First-principles data

Calculations on Al5NP3As [Imm2] with GGA-PBEsol yield a lattice constant a of 3.762 Å, a lattice constant b of 3.767 Å, a lattice constant c of 25.84 Å, a density of 2.873 g/cm³, a mean distance to the nearest neighbour of 2.256 Å and a shortest distance between two atoms of 2.031 Å.

With r2SCAN meta-GGA, we obtain for Ga_{Hg} in ordered Cd0.75Hg0.25S0.5Se0.5 [R3m] (1 out of 4) a lattice constant a of 4.258 Å, a lattice constant c of 41.40 Å, a mean distance from the doped site to its 4 nearest neighbours of 2.348 Å and a change in volume per atom of -0.560 %.

Calculations on S substituting for Te in Sc2TeSe [P63/mmc] (1 in 8) with r2SCAN meta-GGA yield a lattice constant a of 3.936 Å, a lattice constant c of 13.22 Å, a mean distance from the doped site to its 6 nearest neighbours of 2.749 Å and a change in volume per atom of -1.774 %.

Calculations on Pb_{As} (site 1 of 2) in As2 La1 O8 Sr1 [I-4] (1 out of 4) with r2SCAN meta-GGA yield a lattice constant a of 5.325 Å, a lattice constant c of 12.00 Å, a mean distance from the doped site to its 4 nearest neighbours of 2.056 Å and a change in volume per atom of 4.280 %.

With r2SCAN meta-GGA, we obtain for Al_{Cd} (next to 3 S and 1 Se) in Cd2 S5 Se1 Zn4 [Pm] (1 out of 4) a lattice constant a of 6.895 Å, a lattice constant b of 3.944 Å, a lattice constant c of 9.613 Å, a mean distance from the doped site to its 4 nearest neighbours of 2.346 Å and a change in volume per atom of -0.367 %.

With r2SCAN meta-GGA, we obtain for Al1 Cu1 Mg14 [P-6m2] a lattice constant a of 6.252 Å and a lattice constant c of 9.921 Å.

Calculations on Ag_{In} in Hf1 In1 Pd2 [P4/mmm] (+1.6% biaxial strain in the (001) plane (indexed on the ordered cell), 10% Ag doping) with GGA-PBEsol yield a lattice constant a of 3.401 Å, a lattice constant c of 6.155 Å, a mean distance from the doped site to its 14 nearest neighbours of 3.055 Å and a change in volume per atom of -0.901 %.

With r2SCAN meta-GGA, we obtain for Al2 Cd1 In5 Sb8 [I-4] (large pair separation) a lattice constant a of 9.077 Å, a lattice constant c of 26.00 Å and a shortest distance between the two Cd atoms of 7.927 Å.

Calculations on ZrAuZn2 [F-43m] with r2SCAN meta-GGA yield a lattice constant a of 6.470 Å, a density of 10.28 g/cm³, a mean distance to the nearest neighbour of 2.801 Å and a shortest distance between two atoms of 2.801 Å.

With r2SCAN meta-GGA, we obtain for Al2 Ga19 Ir6 Sc3 [C2] (closely spaced dopants) a lattice constant a of 5.862 Å, a lattice constant b of 19.76 Å, a lattice constant c of 9.284 Å and a shortest distance between the two Al atoms of 2.838 Å.

Calculations on Zn substituting for Pd (next to 4 Co, 4 Fe and 4 Pd) in Fe2Co2Pd3Ni [P2/m] (1 in 12) with GGA-PBEsol yield a lattice constant a of 4.524 Å, a lattice constant b of 2.587 Å, a lattice constant c of 8.558 Å, a mean distance from the doped site to its 12 nearest neighbours of 2.616 Å and a change in volume per atom of -0.510 %.

Calculations on ordered Ba0.5Sr0.25Ca0.25Se [P2/m] with HSE06 hybrid DFT yield a lattice constant a of 7.801 Å, a lattice constant b of 4.505 Å and a lattice constant c of 7.819 Å.